Simulation summary

Q: What does r2SCAN give for Sb substituting for S in HgCuAgSiS4 (I-4, no. 82) (site fraction 1/16)?
A: The calculated gap between the highest occupied and lowest unoccupied levels is 0.000 eV.

Q: What does PBEsol give for PtCuPS2 (Cmc21)?
A: The calculated gap between the highest occupied and lowest unoccupied levels is 0.000 eV.